DFT results

According to PBEsol on HSE06 geometries, a nearest-neighbor Al(Ga)–Nᵢ pair in wurtzite gallium(III) nitride (charge +1, spin 1, about Cs symmetry, nucleus: Ga with 4 N at 1.92 to 1.95 Å, 5.44 Å from the atom with the most spin, mean of 2 alike) has a ⁶⁹Ga nuclear quadrupole coupling eQV_zz/h of -6.45 MHz and a spin density integrated over the atom's Voronoi cell of 0.005 electrons.

According to DD-PBE0 on HSE06 geometries, the Nᵢ defect in monoclinic gallium(III) oxide (charge +2, spin 1/2, about C1 symmetry, nucleus: Ga with 6 O at 1.89 to 2.21 Å, 2.78 Å from the atom with the most spin) has a ⁶⁹Ga nuclear quadrupole coupling eQV_zz/h of 20.0 MHz and a spin density integrated over the atom's Voronoi cell of 0.004 electrons.